Sr2ZnAsN in P21/m by r²SCAN + spin-orbit coupling (remark: The undoped crystal's own electrons and holes change the coefficient by 10 μV/K or more up to 10¹⁸ per cm³ at 900 K, and the second set's often at heavier doping and lower temperature too. Those values hang on the gap, and on giving electrons and holes the same relaxation time. r2SCAN usually makes a gap too narrow. HSE06 gives these bands a gap of 1.50 eV) -> largest principal value of the undoped σ/τ tensor at 600 K 0.00072 ×10¹⁸ per Ω m s, largest principal value of the undoped σ/τ tensor at 900 K 0.043 ×10¹⁸ per Ω m s, second-largest principal value of intrinsic σ/τ at 600 K 0.00014 ×10¹⁸ per Ω m s, second-largest principal value of intrinsic σ/τ at 900 K 0.0081 ×10¹⁸ per Ω m s, σ/τ (no doping, third principal direction, T = 600 K) 8.1e-05 ×10¹⁸ per Ω m s, σ/τ (no doping, third principal direction, T = 900 K) 0.0043 ×10¹⁸ per Ω m s
Hf2Ni2AlSb in I-42d by r²SCAN + spin-orbit coupling (remark: The undoped crystal's own electrons and holes change the coefficient by 10 μV/K or more up to 10¹⁹ per cm³ at 600 K and up to 10²⁰ at 900 K, and the second set's often at heavier doping and lower temperature too. Those values, of which some even have their sign reversed, hang on the gap, and on giving electrons and holes the same relaxation time. HSE06 gives these bands a gap of 0.59 eV) -> intrinsic σ/τ along the a axis at room temperature 4.2e-05 ×10¹⁸ per Ω m s, intrinsic σ/τ along the a axis at 600 K 0.047 ×10¹⁸ per Ω m s, intrinsic σ/τ along the a axis at 900 K 0.62 ×10¹⁸ per Ω m s, undoped electrical conductivity over relaxation time along the c axis at room temperature 2.8e-05 ×10¹⁸ per Ω m s, undoped electrical conductivity over relaxation time along the c axis at 600 K 0.038 ×10¹⁸ per Ω m s, undoped electrical conductivity over relaxation time along the c axis at 900 K 0.52 ×10¹⁸ per Ω m s